{"compound": "HfTiF₆", "space_group": "Fm-3m", "system": "hafnium-site lutetium, 1 in every 4 substituted", "method": "r2SCAN", "remark": "doubtful: the run may have ended in a false, metastable or unconverged electronic or spin state", "N(E) within ~0.4 eV of EF [states/eV per atom]": 0.380}
{"compound": "Hf2Nb2C3", "space_group": "P-1", "system": "neutral Hf interstitial, 35-atom cell, from the pure elements", "method": "rMS-RPBEl", "remark": "doubtful: it includes the strain energy of another functional's geometry", "formation energy [eV]": 6.46}
{"compound": "Hf₂Ta₅C₇", "space_group": "R-3m", "method": "HISS", "N(E) within ~0.4 eV of EF [states/eV per atom]": 0.208}
{"compound": "Cu₃AsS₄", "space_group": "P-43m", "system": "neutral zinc at an interstitial site, supercell size: 32 atoms", "method": "AM05", "remark": "doubtful: a label or description may not fit the structure that was computed", "N(E) within ~0.4 eV of EF [states/eV per atom]": 0.318}
{"compound": "Hf₂Ru", "space_group": "P4/mmm", "method": "PET-MAD-S 1.6 (machine-learned potential)", "ΔHf [eV per atom]": -0.55}
{"compound": "Pd3In", "space_group": "Pm-3m", "method": "r2SCAN+SOC", "N(E) within ~0.2 eV of EF [states/eV per atom]": 0.727, "average band velocity magnitude at EF [10⁵ m/s]": 3.736}
{"compound": "InAlP₂", "space_group": "Pm", "system": "phosphorus-site silicon (site 1 of 6), 1 in every 12 substituted", "method": "PBEsol+D3", "remark": "doubtful: it includes the strain energy of another functional's geometry", "substitution energy [eV]": 1.89}
{"compound": "magnesium germanium diphosphide (MgGeP₂)", "space_group": "I-42d", "system": "magnesium-site bismuth, 1 in every 10 substituted", "method": "WC", "remark": "doubtful: it includes the strain energy of another functional's geometry", "substitution energy [eV]": 2.89}
{"compound": "thallium hexafluorogermanate (Tl₂GeF₆)", "space_group": "Fm-3m", "method": "r2SCAN", "cell volume per atom [Å^3/atom]": 17.1}
{"compound": "Li₂TeS₃", "space_group": "P2₁/c", "system": "(010) facet, 11.3 Å thick layer", "method": "r2SCAN", "remark": "doubtful: it includes the strain energy of another functional's geometry", "surface energy [J m⁻²]": 1.03}
{"compound": "Ba₂GeAs₂", "space_group": "P2₁/c", "method": "HSE06", "strong-absorption onset (α = 10 μm⁻¹) [eV]": 1.668, "R at 589 nm [%]": 35.01, "n(589 nm)": 3.637, "optical extinction coefficient at a wavelength of 589 nm": 0.940, "n(193 nm)": 1.520, "optical extinction coefficient at a wavelength of 193 nm": 1.993}
{"compound": "BaSr₃CaZn", "space_group": "I4/mmm", "method": "LDA", "ΔHf [eV per atom]": -0.02}
{"compound": "WSnO₄", "space_group": "P2₁3", "method": "WC", "remark": "doubtful: it includes the strain energy of another functional's geometry", "ΔHf [eV per atom]": -1.89, "measured": "WSnO4 (phase not stated): formation enthalpy = -1163 kJ/mol (298 K)"}
{"compound": "Fr₂Ni₃S₄", "space_group": "Fmmm", "system": "neutral francium vacancy defect, supercell size: 36 atoms", "method": "BEEF-vdW", "computed largest energy gap near the Fermi level [eV]": 0.909, "computed ε(lowest unoccupied) − ε(highest occupied) [eV]": 0.000}
{"compound": "Zr₃Ir₂RhGa₃", "space_group": "P-62m", "system": "(10-10) facet, 18.6 Å thick layer", "method": "HSE06", "computed bandgap [eV]": 0.00}
{"compound": "Ti₂Cr₂C₃N", "space_group": "R-3m", "system": "neutral titanium antisite on the chromium site, supercell size: 32 atoms", "method": "r2SCAN", "average nearest-neighbor outward relaxation at the defect site [Å]": 0.049, "max. displacement of host atoms [Å]": 0.143}
{"compound": "Ru₃Pd₃Al₅Ga", "space_group": "Cmm2", "method": "r2SCAN", "N(E) within ~0.4 eV of EF [states/eV per atom]": 0.216, "mixing enthalpy with respect to P4/mmm RuPdGa₂ and P4/mmm RuPdAl₂ [meV per atom]": -0.814}
{"compound": "SnGe₁₃C₂", "space_group": "Cm", "system": "germanium-site aluminum (site 1 of 13), 1 in every 39 substituted", "method": "HSE06", "remark": "doubtful: it includes the strain energy of another functional's geometry", "substitution energy [eV]": 0.27}
{"compound": "Ru6Pt4CuNiAl4", "space_group": "I4/mmm", "method": "PET-OMat-S (machine-learned potential)", "cell volume per atom [Å^3/atom]": 13.9}
{"compound": "PtPd₁₄Bi", "space_group": "Amm2", "system": "neutral platinum antisite on the palladium site (site 7 of 7), supercell size: 32 atoms", "method": "vdW-DF-C09", "N(E) within ~0.4 eV of EF [states/eV per atom]": 1.511}
{"compound": "B2 LaAg", "system": "(110) facet, 13.3 Å thick layer", "method": "MACE-MPA-0 (machine-learned potential)", "surface energy [J m⁻²]": 0.71}
{"compound": "Ir₄Mg₃Si", "space_group": "Fmmm", "method": "r2SCAN-L", "N(E) within ~0.4 eV of EF [states/eV per atom]": 0.353}
{"compound": "BaAl₂Si₂", "space_group": "I4/mmm", "system": "(101) facet, 12.0 Å thick layer", "method": "SOGGA", "vacuum work function [eV]": 4.19}
{"compound": "Ge2SeTe", "space_group": "Pmc21", "system": "sheet, 3 layers", "method": "HSE06", "remark": "doubtful: the cells may differ in a second way, such as a distortion that only some of them made, so their differences needn't come from the stated change", "ionization potential [eV]": 4.15}